Simulation summary

Formula & Space group & Theory & Remark & Volume [Å³ per atom] \\
\hline
Ba3PbS4 & P4/mmm, tetragonal & BEEF-vdW & - & 32.2 \\
CrGeMnV & F-43m, cubic & LDA & doubtful & 11.6 \\